Simulation summary

C6H15Cl3N3P3 (space group P-1) by r2SCAN+rVV10 -> hole mass (at 5° from a) 0.81 m_e, hole mass (at 5° from [01−1]) 8.8 m_e
MgBeS2 (space group I-42d) by r2SCAN meta-GGA -> hole mass (in the ab plane) 1.1 m_e, hole mass (along c) 1.0 m_e
BiMg2MnO6 (space group Cmcm) by r2SCAN+U -> hole mass (along a) 2.2 m_e, hole mass (along c) 4.6 m_e, hole mass (along b) 28 m_e
C14H14Sn (space group P-1) by r2SCAN+rVV10 -> hole mass (at 9° from a) 1.9 m_e, hole mass (at 10° from b) 4.3 m_e, hole mass (at 7° from the normal to the ab plane) 8.5 m_e
Mn3(AsO4)2 (space group P21/c) by r2SCAN+U -> hole mass (at 4° from the normal to the ab plane) 0.96 m_e, hole mass (at 4° from a) 9.6 m_e
α-K2Hg3Ge2S8 by r2SCAN+rVV10 -> hole mass (along b) 0.72 m_e, hole mass (along c) 0.91 m_e, hole mass (along a) 0.99 m_e
C2H10Cl2N2O (space group P21/c) by r2SCAN+rVV10 -> hole mass (along c) 2.6 m_e, hole mass (along b) 7.1 m_e
Rb2MnTeO6 (space group P-31c) by r2SCAN+U -> hole mass (in the ab plane) 7.7 m_e, hole mass (along c) 38 m_e
Cs3LaPm2Te6 (space group C2/m) by r2SCAN+rVV10 -> hole mass (along a) 0.47 m_e, hole mass (along b) 0.47 m_e, hole mass (normal to the ab plane) 2.7 m_e
NiAuF6 (space group C2/c) by r2SCAN+U -> hole mass (at 4° from [10−1]) 3.6 m_e, hole mass (along b) 13 m_e
ordered Cs0.5K0.5NO3 (space group C2/c) by r2SCAN meta-GGA -> hole mass (along b) 8.0 m_e, hole mass (at 7° from [101]) 8.9 m_e, hole mass (at 6° from [10−1]) 36 m_e
CsTbZnTeSe2 (space group Cmcm) by r2SCAN+rVV10 -> hole mass (along a) 0.20 m_e, hole mass (along c) 0.98 m_e, hole mass (along b) 4.2 m_e